Simulation summary

| Crystal | Symmetry | Method | Result |
|---|---|---|---|
| Th(PO4)F | P21/m | DFT-HSE06 | theoretical smallest direct gap 7.07 eV |
| Cs2RbTaS4 | P21/c | DFT-HSE06 | theoretical smallest direct gap 3.90 eV; theoretical band gap including spin-orbit coupling 3.88 eV; crystallographic density Dx 3.81 g/cc; energy relative to competing phases -2 meV/atom |
| S | P3_121, #152 | r²SCAN+D4 | theoretical smallest direct gap 2.53 eV |
| TeS5 | C2 | r²SCAN+rVV10 | theoretical smallest direct gap 1.73 eV |